We ran r²SCAN on the (010) surface of KLiCu2Cl4 (I222) (11.0 Å film) and found that its electron affinity is 2.8 eV.